Crystal; Symmetry; System; Functional; Result
V2GeO6; C2/m; spins alternating (010) planes; DFT (PBEsol); "density of states within about 0.4 eV of the Fermi level 0.576 states/eV per atom; largest spin moment on one atom 0.739 μB; energy relative to the ferromagnetic start 25.87 meV per V atom"
S5Se3Sn2Ta2; P3m1; at 3 GPa; DFT-LDA; density of states within about 0.4 eV of the Fermi level 0.322 states/eV per atom
Cr2Hf2N7Ti3; R3m; -; r2SCAN meta-GGA; "density of states within about 0.4 eV of the Fermi level 0.303 states/eV per atom; spin polarisation near the Fermi level -20.83 %; largest spin moment on one atom 2.407 μB"
Ag9NiTa2; I4/mmm; I4/mmm configuration, 56% heteroatomic pairs; EV93; density of states within about 0.4 eV of the Fermi level 0.572 states/eV per atom
S3Se7Sn3V2; P3m1; -; r²SCAN+D3(BJ); "density of states within about 0.4 eV of the Fermi level 0.423 states/eV per atom; spin polarisation near the Fermi level 69.00 %; largest spin moment on one atom 1.554 μB"
C6Si3Ta2W; P3m1; -; DFT-LDA; density of states within about 0.4 eV of the Fermi level 0.269 states/eV per atom
CrIn2S2Se2; Imma; magnetic moments reversed on every other (110) plane; r2SCAN meta-GGA; "density of states within about 0.4 eV of the Fermi level 0.297 states/eV per atom; largest spin moment on one atom 3.376 μB; energy relative to the ferromagnetic start 42.42 meV per Cr atom"
Co6Ge4Pt; P3m1; -1.5% equibiaxial strain in (0001); r2SCAN meta-GGA; "density of states within about 0.4 eV of the Fermi level 0.628 states/eV per atom; spin polarisation near the Fermi level -39.17 %; largest spin moment on one atom 1.876 μB"